Simulation summary

SnGeSi2 (space group I-42d, tetragonal), (114) facet by r2SCAN meta-GGA (remark: may be polar) -> surface energy per unit area 1.18 J/m2
Hf5Mo3O (hafnium molybdenum oxide) (space group P4/mmm, tetragonal) by GGA-PBEsol -> bulk modulus B0 173 GPa
LaInTe (space group P4/nmm), (001) surface by r²SCAN+rVV10 -> vacuum work function 3.76 eV
TmS (thulium monosulfide) (space group Fm-3m, cubic) by r2SCAN meta-GGA -> modulus of rigidity 52 GPa, elastic modulus 134 GPa
inverse trirutile V2WO6 by Boltzmann equation in r²SCAN+U (remark: without scattering by spins) -> ratio of κph along the most conductive direction to that along the least conductive (300 K, Boltzmann equation, r²SCAN+U) 1.41, lattice thermal conductivity along the least conductive direction at 300 K (BTE, r2SCAN+U) 8.16 W m-1 K-1, average lattice thermal conductivity at 300 K (r2SCAN+U) 10.4 W m-1 K-1
SiO2 (silica) (space group P-4, tetragonal), (100) facet by GGA-PBEsol -> surface energy per unit area 1.09 J/m2; vs experiment: SiO2 (amorphous): mean surface energy = 0.259 J/m² (296 K, surface enthalpy, dried precipitated silica gel, heat of solution calorimetry)
Zr5Zn2 (space group I4/mmm) by r2SCAN meta-GGA -> resistivity ρ at 300 K 64.5 μΩ·cm
alpha-germanium telluride by r²SCAN+rVV10 -> mass per unit volume 6.12 g/cm3, ΔE vs. competing phases 24 meV atom⁻¹, cohesive energy (E_coh) 3.33 eV/atom; vs experiment: density = 6.14 g/cm³, cohesive energy = 589 kJ/mol, or 3.05 eV per atom (heats of formation)
Y4Ni3ZrO14 (yttrium nickel zirconium oxide) (space group R-3m, rhombohedral), temperature: 300, grain: 50 by Boltzmann equation in PET-MAD, on a structure that the potential relaxed and DFT didn't -> direction-averaged κL for 50 nm grains at 300 K from the phonon BTE with an MLIP 2.39 W m-1 K-1
Zn4BiSb7 (zinc bismuth antimonide) (space group P2_1, monoclinic) by r²SCAN+rVV10 -> bulk modulus B0 46 GPa
Ga2Si2As2TeSe (space group P3m1), carriers: holes by a thermal average over PBEsol's bands (fitted to HSE06's, with spin-orbit coupling) -> m*h,cond (HSE06 bands) 0.314 m_e
(SF3)(BF4) (trifluorosulfonium tetrafluoroborate) (space group Pnma, orthorhombic) by BSE on r²SCAN -> X-ray linear dichroism (XLD) at the sulfur K edge 2.02 Mb, BSE depth of the lowest-energy S K-edge XAS peak below the CBM 7.8 eV
LiSr2AlSi2 (lithium strontium aluminum silicide) (space group Ibam, orthorhombic) by GGA-PBEsol -> magnetic moment 0.00 μB per atom
Pd-Ag-Hg compound Pd2AgHg (space group I4/mmm, tetragonal), (301) facet by r2SCAN meta-GGA -> vacuum work function 4.53 eV
KSi2P3 (space group C2/c, monoclinic), temperature: 300 by Boltzmann equation in r²SCAN -> lattice thermal conductivity (κxx + κyy + κzz)/3 at 300 K in r2SCAN 2.67 W m-1 K-1, minimum principal component of κph(300 K) from the BTE at the r²SCAN level 0.85 W m-1 K-1, ratio of κL in the most conductive direction to that in the least conductive at 300 K (Boltzmann transport, r²SCAN) 4.28, average relative linewidth ⟨Γ/ω⟩ at 300 K from the r2SCAN phonon Boltzmann equation 1.51 %, relative coherence contribution to the lattice thermal conductivity at 300 K (BTE, r2SCAN) 14.17 %
rocksalt vanadium monohydride (space group Fm-3m, cubic), (111) facet by r2SCAN meta-GGA -> surface energy per unit area 2.15 J/m2